Relaxed structures from a DFT study of an N dangling bond (backed by two Si and one Ga) near the interface of Si3N4 on the polar faces of Al0.25Ga0.75N

They can include metastable forms and reference structures, such as a clean host or a free molecule. Learned potentials proposed many of the starting structures, and made any amorphous part.

A reaction's end (Al20Ga55H22N146Si50, charge +1), relaxed in r2SCAN:
293
Lattice="11.4786 0 0 -0.4415 11.4701 0 -0.3003 -0.2072 23.7841" pbc="T T T"
H 7.267 10.319 0.021
N 10.196 1.2 0.475
N 0.042 6.631 0.542
N 9.173 4.407 0.682
N 6.989 1.981 0.781
N 3.832 2.716 0.836
N 0.749 3.521 0.841
N 6.088 5.027 0.767
N 2.125 8.899 0.839
N 10.562 9.681 0.819
N 4.303 11.081 0.779
N 1.635 0.418 0.945
N 3.1 5.806 0.946
N 8.303 7.371 0.919
N 5.243 8.043 0.909
N 7.466 10.423 1.005
Ga 8.74 2.498 1.242
Ga 10.139 7.858 1.329
Al 9.248 10.968 1.31
Ga 6.536 0.28 1.423
Ga 3.358 0.895 1.438
Al 0.403 1.679 1.355
Ga 5.688 3.189 1.398
Ga 10.95 4.872 1.401
Ga 7.834 5.572 1.444
Al 4.762 6.271 1.449
Ga 1.791 7.05 1.373
Al 0.839 10.188 1.41
Ga 2.578 4.098 1.456
Ga 6.986 8.633 1.541
Ga 3.901 9.331 1.494
N 9.227 10.939 3.23
N 0.357 1.756 3.271
N 8.789 2.517 3.252
N 10.964 4.847 3.313
N 10.103 7.843 3.291
N 0.86 10.077 3.323
N 6.527 0.209 3.371
N 3.49 0.957 3.384
N 5.662 3.323 3.357
N 2.575 4.058 3.405
N 7.824 5.548 3.368
N 4.824 6.33 3.372
N 1.735 7.114 3.373
N 6.948 8.614 3.45
N 3.897 9.322 3.421
Ga 1.683 0.447 3.913
Ga 10.096 1.243 3.937
Ga 6.997 2.016 3.928
Ga 9.201 4.288 3.948
Al 3.042 5.831 3.921
Ga 10.546 9.651 3.924
Ga 3.903 2.755 3.984
Ga 0.804 3.519 3.962
Al 6.087 5.058 3.971
Ga -0.033 6.611 3.988
Ga 8.332 7.344 3.972
Al 5.216 8.08 4.01
Al 2.137 8.858 3.993
Ga 7.455 10.436 3.963
Ga 4.344 11.146 4.029
N 1.693 0.463 5.891
N 10.096 1.231 5.893
N 6.988 1.961 5.902
N 3.896 2.753 5.93
N 0.775 3.546 5.921
N 9.253 4.302 5.902
N 6.108 5.044 5.86
N 2.999 5.846 5.852
N -0.03 6.561 5.945
N 8.336 7.361 5.912
N 5.192 8.132 5.893
N 2.164 8.854 5.899
N 10.535 9.654 5.879
N 7.422 10.458 5.919
N 4.369 11.132 5.985
Al 6.548 0.217 6.524
Ga 8.761 2.502 6.508
Ga 5.67 3.261 6.53
Ga 2.57 4.052 6.514
Al 10.982 4.803 6.517
Ga 7.874 5.559 6.492
Ga 4.777 6.322 6.51
Al 1.722 7.097 6.487
Ga 10.112 7.876 6.523
Ga 6.978 8.646 6.497
Al 3.895 9.369 6.516
Ga 0.83 10.149 6.537
Ga 9.21 10.92 6.534
Ga 3.453 0.967 6.555
Ga 0.384 1.74 6.55
N 6.538 0.22 8.433
N 10.993 4.793 8.42
N 7.829 5.556 8.434
N 1.729 7.098 8.387
N 6.948 8.629 8.447
N 3.925 9.334 8.412
N 3.422 1.005 8.525
N 0.417 1.704 8.528
N 8.758 2.506 8.456
N 5.631 3.287 8.495
N 2.612 4.007 8.483
N 4.832 6.318 8.477
N 10.107 7.913 8.472
N 0.845 10.196 8.519
N 9.211 10.919 8.49
Ga 9.199 4.314 9.024
Al 6.111 5.035 9.047
Ga -0.043 6.604 9.011
Ga 8.314 7.362 9.006
Al 5.226 8.094 9.02
Ga 10.087 1.239 9.103
Ga 6.982 2.001 9.087
Al 3.9 2.758 9.097
Ga 0.842 3.518 9.121
Ga 3.031 5.81 9.071
Ga 2.157 8.87 9.086
Ga 7.427 10.413 9.075
Ga 4.312 11.142 9.054
Al 1.717 0.459 9.158
Ga 10.555 9.697 9.172
N 6.132 5.007 10.948
N 8.347 7.384 10.922
N 5.214 8.093 10.914
N 3.901 2.767 11.007
N 9.2 4.319 10.955
N 2.974 5.838 11.034
N -0.014 6.648 10.952
N 7.429 10.417 11.042
N 4.264 11.058 10.999
N 1.684 0.455 11.09
N 10.068 1.3 11.052
N 7.04 1.986 11.066
N 0.82 3.498 11.132
N 2.182 8.82 11.078
N 10.551 9.757 11.202
Ga 10.97 4.863 11.519
Ga 4.795 6.282 11.549
Ga 6.466 0.174 11.586
Al 8.787 2.582 11.576
Ga 5.672 3.234 11.626
Ga 7.867 5.624 11.579
Al 1.686 7.085 11.57
Ga 10.095 7.907 11.583
Ga 6.988 8.604 11.555
Al 3.939 9.283 11.588
Ga 3.474 0.967 11.704
Al 0.348 1.709 11.65
Ga 9.125 11.034 11.748
Ga 2.606 4.048 11.769
Ga 0.925 10.125 11.834
H 0.231 1.512 13.229
H 3.694 1.111 13.286
N 6.084 0.007 13.419
N 8.947 2.947 13.385
N 6.996 8.291 13.447
N 10.816 5.195 13.463
N 8.094 5.784 13.498
N 4.988 6.135 13.458
N 10.022 7.823 13.49
N 1.494 7.053 13.577
N 4.084 8.731 13.557
N 5.548 3.154 13.725
N 2.904 4.366 13.674
N 9.017 -0.002 13.799
H 1.972 6.145 13.78
N 1.497 9.738 13.817
H 6.519 3.41 13.946
H -0.016 4.508 13.893
Si 9.144 4.561 13.941
H 4.316 9.673 13.925
Si 8.407 7.427 14.01
Si 5.509 7.633 14.048
Si 4.546 4.677 14.219
Si -0.266 6.814 14.152
H 0.44 2.631 14.3
Si 2.457 8.397 14.348
Si 5.6 1.342 14.449
H 9.312 10.969 14.351
Si 6.952 11.186 14.481
Si 8.837 1.72 14.563
N 0.545 3.371 15.01
N 7.254 1.392 15.134
Si 2.164 3.877 15.142
Si 0.871 10.566 15.117
N 1.525 0.77 15.361
N 10.655 10.629 15.546
N 9.206 4.319 15.606
N 3.366 2.726 15.686
N 8.478 7.871 15.712
N 4.654 0.456 15.765
N 10.09 1.824 15.77
N 5.701 7.658 15.758
N 6.588 10.181 15.787
N 4.697 4.837 15.945
N -0.382 6.791 15.881
Si 10.609 3.442 16.04
N 2.827 8.039 16.005
Si -0.106 0.792 16.138
Si 3.017 1.162 16.134
H 9.037 5.104 16.222
N 1.94 5.257 16.239
Si 7.045 8.598 16.302
Si 4.529 3.34 16.835
Si 9.801 7.591 16.77
Si 4.389 7.927 16.763
N 1.279 9.994 16.753
Si 5.271 10.867 16.785
H 6.425 2.075 16.931
Si 0.493 5.736 17.028
Si 3.436 5.395 17.059
Si -0.369 10.193 17.171
N 4.245 9.575 17.388
N 11.073 4.201 17.474
Si 2.513 9.162 17.475
N 5.686 2.365 17.577
H 6.814 6.042 17.692
N 2.58 1.353 17.777
N 10.299 8.911 17.811
N -0.142 0.313 17.866
N 9.399 6.427 17.946
N 6.849 0.124 18.034
N 3.474 3.997 18.041
N 4.05 6.701 17.955
N 7.086 8.77 18.011
H 2.031 0.613 18.19
N 0.606 6.743 18.447
H 8.73 2.135 18.538
Si 7.926 5.987 18.655
Si 7.37 10.364 18.744
Si 2.664 2.725 18.794
Si 10.058 3.88 18.921
Si 5.903 1.278 19.015
N 9.644 2.201 18.98
N 8.354 4.423 19.201
Si 10.566 6.508 19.238
N 2.106 8.845 19.199
Si 10.362 0.682 19.287
N 8.978 10.671 19.365
Si 10.106 9.294 19.516
Si 6.503 8.125 19.58
Si 4.276 6.276 19.686
N 4.973 -0.07 19.81
N 1.297 3.022 19.827
Si 1.605 7.263 19.807
N 10.931 4.973 19.937
N 3.821 2.294 19.963
N 5.421 4.9 20.012
N 2.566 5.855 20.131
N 7.498 6.859 20.104
N 4.893 7.923 20.126
N 6.4 2.475 20.231
N 9.898 7.766 20.18
N 6.639 9.754 20.178
Si 7.11 4.041 20.301
N 2.139 0.318 20.362
Si 1.716 10.063 20.447
Si 1.126 4.648 20.479
N -0.03 9.886 20.465
Si 4.892 3.369 20.611
Si 3.772 0.738 20.653
Si 4.78 9.736 20.664
Si 1.124 1.592 20.916
N 10.986 0.932 21.002
H -0.388 10.702 20.979
Si 8.693 7.369 21.333
N 0.705 7.364 21.418
H 0.167 8.23 21.38
N 3.135 9.877 21.536
Si 7.259 10.094 21.779
N 8.364 0.283 22.016
N 7.345 4.321 22.037
N 0.775 4.826 22.189
N 9.546 6.026 22.22
N 8.205 8.746 22.178
N 4.07 0.943 22.33
N 4.502 3.648 22.265
N 5.528 10.148 22.265
H 7.56 0.828 22.351
Si 9.803 1.255 22.381
N 1.666 2.294 22.399
N 10.106 3.035 22.379
H 5.467 6.14 22.391
Si -0.163 6.239 22.509
Si 8.955 4.402 22.693
Si 5.76 4.751 22.799
Si 4.048 10.83 22.816
Si 3.42 2.413 22.901
Si 0.367 3.348 22.902
H 1.901 8.672 23.602
H 10.21 9.451 23.578
H 7.944 7.322 23.692
H 4.971 7.894 23.672

A reaction's end (Al20Ga55H22N146Si50, charge +1), relaxed in r2SCAN under constraints:
293
Lattice="11.4786 0 0 -0.4415 11.4701 0 -0.3003 -0.2072 23.7841" pbc="T T T"
H 7.257 10.311 0.018
N 10.19 1.2 0.468
N 0.034 6.629 0.538
N 9.165 4.407 0.678
N 6.981 1.979 0.776
N 3.824 2.715 0.833
N 0.742 3.52 0.836
N 6.079 5.024 0.765
N 2.118 8.896 0.835
N 10.555 9.679 0.813
N 4.294 11.082 0.777
N 1.628 0.415 0.94
N 3.093 5.803 0.942
N 8.294 7.368 0.916
N 5.235 8.041 0.906
N 7.458 10.421 1.001
Ga 8.733 2.496 1.236
Al 0.396 1.676 1.348
Ga 10.131 7.856 1.325
Al 9.241 10.966 1.303
Ga 6.529 0.278 1.42
Ga 3.35 0.894 1.435
Ga 5.681 3.186 1.395
Ga 10.943 4.87 1.396
Ga 7.825 5.569 1.441
Al 4.754 6.268 1.447
Ga 1.784 7.047 1.369
Al 0.832 10.186 1.404
Ga 2.57 4.096 1.454
Ga 6.978 8.63 1.538
Ga 3.893 9.329 1.49
N 8.782 2.511 3.245
N 9.219 10.934 3.223
N 0.35 1.751 3.265
N 10.957 4.842 3.308
N 10.094 7.838 3.286
N 0.853 10.072 3.317
N 6.52 0.204 3.368
N 3.483 0.952 3.382
N 5.654 3.317 3.355
N 2.569 4.052 3.403
N 7.816 5.542 3.364
N 4.817 6.324 3.37
N 1.729 7.108 3.369
N 6.94 8.609 3.447
N 3.889 9.317 3.417
Ga 1.675 0.441 3.908
Ga 10.088 1.238 3.931
Ga 6.991 2.01 3.925
Ga 9.193 4.281 3.942
Al 3.035 5.824 3.919
Ga 10.538 9.646 3.917
Ga 3.896 2.75 3.983
Ga 0.797 3.513 3.957
Al 6.08 5.052 3.969
Ga -0.04 6.606 3.982
Ga 8.324 7.338 3.967
Al 5.209 8.074 4.007
Al 2.129 8.852 3.988
Ga 7.448 10.43 3.959
Ga 4.337 11.14 4.026
N 1.686 0.454 5.885
N 10.088 1.222 5.887
N 6.983 1.953 5.9
N 3.89 2.744 5.931
N 0.769 3.537 5.915
N 9.245 4.293 5.893
N 6.101 5.036 5.858
N 2.992 5.836 5.851
N -0.037 6.553 5.937
N 8.326 7.352 5.907
N 5.184 8.122 5.89
N 2.157 8.845 5.895
N 10.527 9.646 5.872
N 7.414 10.449 5.915
N 4.363 11.123 5.982
Al 6.542 0.208 6.522
Ga 0.376 1.73 6.544
Ga 8.757 2.496 6.507
Ga 5.666 3.252 6.527
Ga 2.562 4.042 6.512
Al 10.974 4.795 6.506
Ga 7.87 5.549 6.491
Ga 4.771 6.312 6.507
Al 1.713 7.088 6.483
Ga 10.103 7.868 6.516
Ga 6.971 8.637 6.494
Al 3.888 9.359 6.512
Ga 0.821 10.139 6.531
Ga 9.202 10.911 6.528
Ga 3.446 0.954 6.55
N 6.532 0.21 8.432
N 10.986 4.782 8.403
N 7.826 5.543 8.431
N 1.72 7.084 8.385
N 6.937 8.618 8.443
N 3.917 9.321 8.409
N 3.415 0.988 8.522
N 0.41 1.69 8.52
N 8.756 2.5 8.454
N 5.629 3.276 8.495
N 2.606 3.993 8.488
N 4.825 6.305 8.478
N 10.095 7.902 8.461
N 0.836 10.182 8.511
N 9.203 10.908 8.483
Ga 9.204 4.308 9.036
Al 6.112 5.024 9.046
Ga -0.061 6.588 9.006
Ga 8.305 7.35 9.004
Al 5.218 8.083 9.018
Ga 10.08 1.226 9.101
Ga 6.985 1.99 9.085
Al 3.899 2.738 9.079
Ga 0.82 3.507 9.109
Ga 3.024 5.802 9.061
Ga 2.146 8.858 9.079
Ga 7.422 10.401 9.072
Ga 4.308 11.127 9.052
Al 1.706 0.443 9.153
Ga 10.545 9.683 9.166
N -0.038 6.641 10.931
N 8.329 7.372 10.916
N 5.199 8.076 10.913
N 10.064 1.285 11.046
N 3.91 2.737 11
N 9.217 4.315 10.958
N 6.134 4.998 10.951
N 2.964 5.819 11.047
N 7.421 10.404 11.039
N 4.26 11.037 11
N 1.673 0.431 11.085
N 7.044 1.977 11.066
N 0.812 3.479 11.116
N 2.171 8.801 11.071
N 10.54 9.744 11.187
Ga 4.801 6.267 11.545
Al 1.649 7.074 11.549
Ga 6.977 8.591 11.55
Ga 6.464 0.163 11.585
Al 0.339 1.693 11.649
Al 8.8 2.583 11.582
Ga 5.682 3.225 11.607
Ga 10.983 4.868 11.613
Ga 7.884 5.609 11.599
Ga 10.072 7.896 11.585
Al 3.922 9.261 11.589
Ga 3.461 0.93 11.702
Ga 2.598 4 11.65
Ga 0.905 10.096 11.83
Ga 9.119 11.021 11.751
H 0.242 1.518 13.228
H 3.645 1.098 13.273
N 6.092 0.018 13.419
N 8.984 2.965 13.376
N 6.955 8.283 13.44
N 10.899 5.252 13.492
N 8.111 5.77 13.51
N 4.98 6.122 13.468
N 1.401 6.98 13.537
N 9.947 7.912 13.492
H 2.639 5.434 13.587
N 4.036 8.681 13.557
N 5.564 3.158 13.732
N 2.916 4.446 13.705
H 1.223 5.954 13.686
N 9.023 0 13.789
N 1.467 9.651 13.82
H 6.551 3.406 13.909
Si 9.28 4.599 13.919
H 4.225 9.621 13.95
Si 8.365 7.425 14.007
Si -0.389 6.835 14.135
Si 5.483 7.635 14.052
H 0.419 2.712 14.265
Si 4.65 4.671 14.272
H 9.322 10.977 14.344
Si 2.409 8.295 14.356
Si 5.637 1.345 14.46
Si 6.967 11.191 14.479
Si 8.855 1.744 14.552
N 7.273 1.4 15.134
N 0.566 3.31 15.085
Si 0.87 10.527 15.108
Si 2.126 3.881 15.218
N 1.563 0.731 15.323
N 10.656 10.649 15.528
N 3.379 2.75 15.641
N 9.205 4.319 15.592
N 8.446 7.868 15.716
N 4.666 0.48 15.756
N 10.087 1.828 15.77
N 5.679 7.664 15.758
N 6.578 10.186 15.781
N -0.407 6.838 15.878
Si 10.607 3.456 16.032
N 4.728 4.846 15.979
N 2.805 8.006 16.014
Si -0.078 0.82 16.1
Si 3.029 1.173 16.097
H 9.028 5.109 16.199
N 1.941 5.28 16.251
Si 7.026 8.603 16.303
Si 4.531 3.342 16.843
Si 9.775 7.612 16.772
Si 4.372 7.934 16.766
N 1.252 9.972 16.751
Si 5.265 10.874 16.778
H 6.433 2.088 16.939
Si 0.465 5.768 17.013
Si 3.438 5.407 17.079
Si -0.395 10.213 17.157
N 4.218 9.585 17.365
N 11.064 4.23 17.469
Si 2.488 9.158 17.477
N 5.685 2.369 17.579
N 2.579 1.373 17.74
H 6.801 6.053 17.696
N -0.136 0.334 17.846
N 10.266 8.938 17.806
N 6.835 0.128 18.03
N 3.464 3.993 18.03
N 9.385 6.447 17.951
N 4.053 6.711 17.968
N 7.064 8.78 18.012
H 2.021 0.628 18.136
N 0.592 6.765 18.441
H 8.741 2.151 18.498
Si 7.915 5.998 18.656
Si 7.362 10.374 18.741
Si 2.654 2.723 18.788
Si 10.053 3.9 18.908
Si 5.895 1.28 19.018
N 9.641 2.22 18.966
N 8.346 4.434 19.199
Si 10.556 6.525 19.236
N 2.103 8.85 19.202
Si 10.361 0.701 19.264
N 8.97 10.693 19.357
Si 10.094 9.311 19.511
Si 6.495 8.136 19.583
Si 4.27 6.287 19.698
N 4.966 -0.068 19.808
N 1.292 3.029 19.82
Si 1.593 7.27 19.804
N 3.819 2.294 19.95
N 10.925 4.987 19.933
N 5.411 4.905 20.012
N 2.556 5.861 20.123
N 7.488 6.869 20.107
N 4.886 7.934 20.134
N 6.392 2.48 20.23
N 9.889 7.783 20.181
N 6.635 9.764 20.178
N 2.132 0.327 20.348
Si 7.104 4.045 20.299
Si 1.706 10.071 20.442
Si 1.117 4.655 20.472
N -0.038 9.897 20.46
Si 3.764 0.74 20.65
Si 4.884 3.372 20.608
Si 4.772 9.743 20.667
Si 1.116 1.598 20.908
N 10.978 0.944 20.989
H -0.395 10.718 20.968
Si 8.684 7.38 21.333
N 0.696 7.37 21.416
H 0.157 8.236 21.378
N 3.125 9.886 21.535
Si 7.252 10.104 21.779
N 8.355 0.292 22.013
N 7.336 4.325 22.035
N 0.768 4.83 22.183
N 9.537 6.032 22.217
N 8.196 8.755 22.181
N 4.061 0.948 22.326
N 4.491 3.65 22.26
N 5.519 10.155 22.264
H 7.554 0.837 22.354
Si 9.796 1.261 22.371
N 1.658 2.297 22.392
N 10.098 3.04 22.374
H 5.458 6.141 22.392
Si -0.172 6.242 22.504
Si 8.947 4.407 22.689
Si 5.751 4.751 22.797
Si 4.038 10.835 22.815
Si 3.411 2.416 22.899
Si 0.36 3.351 22.897
H 1.895 8.669 23.597
H 10.203 9.448 23.573
H 7.934 7.318 23.689
H 4.964 7.89 23.669

A reaction's end (Al20Ga55H22N146Si50, charge +1), relaxed in r2SCAN:
293
Lattice="11.4786 0 0 -0.4415 11.4701 0 -0.3003 -0.2072 23.7841" pbc="T T T"
H 7.269 10.32 0.021
N 10.197 1.2 0.476
N 0.042 6.631 0.542
N 9.174 4.407 0.683
N 6.99 1.981 0.782
N 3.832 2.716 0.836
N 0.749 3.521 0.841
N 6.088 5.027 0.768
N 2.125 8.899 0.84
N 10.562 9.681 0.82
N 4.304 11.081 0.78
N 1.636 0.417 0.945
N 3.101 5.806 0.947
N 8.303 7.371 0.92
N 5.243 8.043 0.91
N 7.467 10.423 1.006
Ga 8.74 2.498 1.243
Ga 10.139 7.858 1.33
Al 9.249 10.968 1.311
Ga 6.537 0.279 1.424
Ga 3.359 0.895 1.438
Al 0.404 1.678 1.355
Ga 5.688 3.189 1.398
Ga 10.951 4.872 1.401
Ga 7.834 5.572 1.445
Al 4.763 6.27 1.449
Ga 1.792 7.05 1.374
Al 0.839 10.188 1.411
Ga 2.579 4.098 1.457
Ga 6.986 8.633 1.541
Ga 3.901 9.331 1.495
N 9.227 10.939 3.231
N 0.357 1.756 3.272
N 8.79 2.517 3.253
N 10.965 4.847 3.313
N 10.103 7.843 3.292
N 0.861 10.077 3.324
N 6.527 0.208 3.372
N 3.491 0.956 3.385
N 5.662 3.322 3.357
N 2.576 4.057 3.406
N 7.825 5.548 3.368
N 4.824 6.33 3.373
N 1.736 7.114 3.373
N 3.897 9.322 3.421
N 6.948 8.614 3.451
Ga 1.684 0.447 3.914
Ga 10.097 1.243 3.938
Ga 6.998 2.016 3.928
Ga 9.202 4.288 3.949
Al 3.042 5.83 3.921
Ga 10.546 9.65 3.924
Ga 3.903 2.755 3.985
Ga 0.804 3.519 3.962
Al 6.088 5.058 3.972
Ga -0.032 6.611 3.989
Ga 8.332 7.344 3.972
Al 5.217 8.08 4.011
Al 2.137 8.857 3.994
Ga 7.455 10.436 3.964
Ga 4.344 11.145 4.03
N 1.694 0.463 5.891
N 10.097 1.23 5.894
N 6.988 1.961 5.903
N 3.897 2.753 5.931
N 0.775 3.546 5.921
N 9.253 4.302 5.902
N 6.108 5.044 5.86
N 3 5.846 5.853
N -0.03 6.56 5.945
N 8.336 7.361 5.912
N 5.193 8.131 5.894
N 2.165 8.854 5.9
N 10.535 9.654 5.88
N 7.422 10.458 5.92
N 4.37 11.132 5.985
Al 6.548 0.217 6.525
Ga 8.761 2.502 6.508
Ga 5.67 3.261 6.531
Ga 2.57 4.051 6.515
Al 10.983 4.803 6.517
Ga 7.875 5.559 6.493
Ga 4.777 6.322 6.511
Al 1.722 7.097 6.487
Ga 10.113 7.876 6.524
Ga 6.979 8.646 6.497
Al 3.896 9.369 6.516
Ga 0.831 10.149 6.538
Ga 9.21 10.919 6.534
Ga 3.454 0.967 6.556
Ga 0.384 1.74 6.551
N 6.539 0.22 8.433
N 10.993 4.793 8.42
N 7.829 5.556 8.435
N 1.729 7.098 8.388
N 6.948 8.629 8.447
N 3.926 9.334 8.412
N 3.422 1.005 8.525
N 0.417 1.704 8.529
N 8.758 2.506 8.456
N 5.632 3.287 8.496
N 2.613 4.007 8.484
N 4.832 6.318 8.477
N 10.107 7.913 8.473
N 0.846 10.196 8.52
N 9.212 10.919 8.491
Ga 9.2 4.314 9.024
Al 6.111 5.035 9.047
Ga -0.043 6.604 9.011
Ga 8.315 7.362 9.007
Al 5.226 8.094 9.021
Ga 10.088 1.239 9.103
Ga 6.982 2.001 9.087
Al 3.9 2.758 9.097
Ga 0.843 3.518 9.122
Ga 3.031 5.81 9.071
Ga 2.158 8.87 9.086
Ga 7.428 10.412 9.075
Ga 4.313 11.143 9.054
Al 1.718 0.459 9.158
Ga 10.556 9.697 9.172
N 6.133 5.007 10.948
N 8.347 7.384 10.923
N 5.215 8.093 10.914
N 3.901 2.767 11.007
N 9.2 4.319 10.955
N 2.974 5.838 11.034
N -0.014 6.648 10.952
N 7.43 10.416 11.042
N 4.264 11.058 10.999
N 1.685 0.456 11.092
N 10.069 1.3 11.052
N 7.04 1.986 11.066
N 0.821 3.498 11.132
N 2.183 8.82 11.078
N 10.552 9.757 11.202
Ga 10.97 4.863 11.519
Ga 4.795 6.281 11.549
Ga 6.466 0.174 11.586
Al 8.787 2.582 11.576
Ga 5.672 3.234 11.626
Ga 7.867 5.624 11.579
Al 1.687 7.085 11.57
Ga 10.095 7.907 11.584
Ga 6.989 8.604 11.555
Al 3.94 9.283 11.589
Ga 3.475 0.967 11.704
Al 0.348 1.71 11.65
Ga 9.126 11.033 11.748
Ga 2.606 4.047 11.769
Ga 0.926 10.126 11.835
H 0.231 1.515 13.229
H 3.698 1.113 13.285
N 6.084 0.005 13.419
N 8.947 2.947 13.385
N 6.996 8.29 13.447
N 10.816 5.195 13.463
N 8.094 5.783 13.498
N 4.988 6.135 13.458
N 10.022 7.823 13.491
N 1.494 7.053 13.577
N 4.084 8.73 13.557
N 5.549 3.155 13.724
N 2.904 4.365 13.674
N 9.017 -0.002 13.8
H 1.972 6.144 13.78
N 1.498 9.737 13.818
H 6.519 3.411 13.945
H -0.016 4.507 13.893
Si 9.144 4.561 13.941
H 4.316 9.673 13.924
Si 8.407 7.427 14.01
Si 5.509 7.633 14.048
Si 4.546 4.676 14.219
Si -0.266 6.813 14.151
H 0.439 2.631 14.3
Si 2.458 8.396 14.348
Si 5.599 1.342 14.447
H 9.312 10.969 14.351
Si 6.952 11.186 14.482
Si 8.837 1.719 14.563
N 0.545 3.37 15.01
N 7.253 1.392 15.133
Si 2.164 3.876 15.142
Si 0.871 10.566 15.117
N 1.526 0.769 15.36
N 10.656 10.629 15.546
N 9.206 4.318 15.606
N 3.366 2.725 15.686
N 8.478 7.87 15.713
N 4.654 0.456 15.765
N 10.091 1.823 15.77
N 5.702 7.657 15.758
N 6.588 10.181 15.787
N 4.697 4.836 15.945
N -0.382 6.79 15.881
Si 10.609 3.442 16.04
N 2.827 8.038 16.005
Si -0.106 0.792 16.138
Si 3.018 1.162 16.134
H 9.038 5.104 16.221
N 1.94 5.257 16.239
Si 7.045 8.598 16.302
Si 4.529 3.34 16.835
Si 9.801 7.59 16.77
Si 4.389 7.927 16.763
N 1.279 9.993 16.753
Si 5.271 10.867 16.785
H 6.425 2.074 16.931
Si 0.493 5.736 17.028
Si 3.436 5.394 17.06
Si -0.369 10.192 17.171
N 4.245 9.574 17.388
N 11.073 4.2 17.474
Si 2.513 9.162 17.475
N 5.686 2.364 17.577
H 6.815 6.041 17.692
N 2.58 1.352 17.777
N 10.298 8.911 17.811
N -0.142 0.312 17.866
N 9.4 6.427 17.946
N 6.849 0.124 18.035
N 3.475 3.996 18.041
N 4.051 6.701 17.956
N 7.086 8.77 18.012
H 2.03 0.613 18.19
N 0.606 6.742 18.447
H 8.729 2.135 18.543
Si 7.926 5.986 18.655
Si 7.37 10.364 18.744
Si 2.665 2.724 18.794
Si 10.059 3.879 18.921
Si 5.903 1.278 19.016
N 9.645 2.2 18.98
N 8.355 4.423 19.201
Si 10.567 6.507 19.238
N 2.106 8.844 19.199
Si 10.362 0.681 19.287
N 8.978 10.671 19.365
Si 10.106 9.293 19.515
Si 6.504 8.125 19.581
Si 4.276 6.275 19.686
N 4.974 -0.07 19.811
N 1.298 3.022 19.827
Si 1.605 7.262 19.807
N 10.932 4.972 19.937
N 3.822 2.293 19.963
N 5.422 4.899 20.012
N 2.566 5.855 20.131
N 7.498 6.858 20.104
N 4.894 7.922 20.126
N 6.4 2.475 20.231
N 9.898 7.765 20.18
N 6.639 9.753 20.179
Si 7.11 4.042 20.301
N 2.14 0.318 20.362
Si 1.716 10.063 20.447
Si 1.127 4.647 20.479
N -0.029 9.886 20.463
Si 4.892 3.368 20.612
Si 3.773 0.737 20.654
Si 4.78 9.735 20.666
Si 1.125 1.591 20.916
N 10.986 0.931 21.003
H -0.388 10.699 20.981
Si 8.693 7.368 21.333
N 0.705 7.364 21.419
H 0.167 8.23 21.382
N 3.136 9.877 21.536
Si 7.259 10.093 21.78
N 8.365 0.282 22.017
N 7.345 4.321 22.037
N 0.775 4.826 22.189
N 9.547 6.025 22.22
N 8.206 8.745 22.179
N 4.071 0.943 22.331
N 4.502 3.648 22.265
N 5.529 10.146 22.266
H 7.561 0.827 22.355
Si 9.804 1.255 22.382
N 1.666 2.293 22.399
N 10.106 3.034 22.38
H 5.468 6.14 22.392
Si -0.162 6.238 22.509
Si 8.956 4.402 22.694
Si 5.76 4.751 22.8
Si 4.049 10.829 22.817
Si 3.421 2.412 22.901
Si 0.368 3.347 22.903
H 1.902 8.672 23.602
H 10.211 9.451 23.579
H 7.944 7.323 23.693
H 4.972 7.894 23.673
